DFT results

At the hybrid DFT (HSE06) level, FeSbTe (P21/c) (+2.25% uniaxial strain along [100]) (remark: doubtful) shows a me* of 0.95 m_e.
At the DFT-PBEsol level, CrRuIrGa intermetallic (R3m) (-2% strain applied along the [1-100] axis) shows a V/N of 13.1 Å3/atom.
According to PBEsol+SOC, Pd3NiAu2 intermetallic (P4/mmm) has a D(E) averaged from about 0.2 eV below to about 0.2 eV above EF of 0.951 states/eV per atom, a largest atomic spin magnetic moment of 0.830 μ_B and a maximum absolute site-resolved orbital moment m_orb of 0.098 μ_B.
According to DFT-PBEsol, the tin hafnium oxide SnHfO4 (Cc) has a V/N of 29.2 Å3/atom.
At the DFT-PBEsol level, Co5Pb intermetallic (Cmmm) shows an E_form of 0.28 eV/atom.
At the DFT-PBEsol level, magnesium orthogermanate (P-3m1) shows a static dielectric constant ε0 of 8.4.
According to PBE0@PBE, ordered Ge0.5Si0.5O2 (Cm) (Cm chemical order, 75% hetero-pairs) has a theoretical band gap of 7.22 eV.
According to DFT-PBEsol, Rh6NiCu intermetallic (C2/m) has a wavenumber of the lowest-lying optical phonon at the Brillouin zone centre (negative if imaginary) of 113.9 cm-1.
According to DFT (r2SCAN), the yttrium scandium oxide Y3ScO6 (R3) (-1.6% strain applied along the [0001] axis) has a theoretical band gap of 5.04 eV.
According to DFT-PBEsol, Cd3MnS3Se (Amm2) ((001) biaxial strain, ε = -1%) has a distance from S to its farthest first-shell neighbor of 2.543 Å and an out-of-plane strain ε⊥ for the (001) orientation of 1.471 %.
According to DFT (r2SCAN), the strontium barium yttrium telluride SrBa2YTe4 (P2/m) (fixed SrCa2YTe4 cell) has a ΘD (elastic) of 229.4 K.
According to DFT-PBEsol, GeTiO3 (I4/m) has an orientationally averaged effective hole mass (harmonic average) of 1.051 m_e.
At the AK13 level, zirconium molybdate (P-3m1) (uniaxial [1-100] strain of +2%, laterally clamped) shows a theoretical band gap of 3.68 eV.
According to MACE-MPA-0 (machine-learned potential), Nb2V2CN3 (Cmmm) has a B0 of 293 GPa.
At the SevenNet-l3i5 (machine-learned potential) level, Pb2HgSe2Cl2 (C2/m) (remark: without LO-TO splitting) shows a maximum zone-center phonon frequency (no LO-TO splitting) of 230 cm-1.
At the hybrid DFT (HSE06) level, ordered MgS0.25Se0.75 (Pmm2) shows a theoretical smallest direct gap of 3.655 eV, a shear modulus (VRH average) of 18.32 GPa, a Hill-averaged Young's modulus of 49.11 GPa, a Poisson's ratio νH in the Hill approximation of 0.340, a longitudinal wave velocity of the polycrystalline aggregate of 5.030 km/s and a shear sound speed (polycrystalline) of 2.474 km/s.